PBEsol run on ZrTiCo2Si4 (space group Pm), +1% biaxial strain in the (100) plane finished: maximum first-shell bond length around cobalt = 2.600 Å, strain perpendicular to the (100) plane = -0.794 %
HSE06@PBE run on antifluorite Rb2Se finished: computed band gap = 2.64 eV
LAK run on C, sheet (remark: doubtful) finished: workfunction = 4.21 eV
GFN1-xTB (tight binding) run on ordered W0.5Mo0.5Se2 (space group Pmmn, orthorhombic) finished: V/N = 19.3 A^3/atom